Simulation summary

PBE predicts that W3MoGe3Si5 [Cm] has an a of 8.017 angstrom, a cell parameter along the b axis of 4.626 angstrom, a unit cell dimension c of 9.262 angstrom and a β (conventional cell) of 90.03 degrees.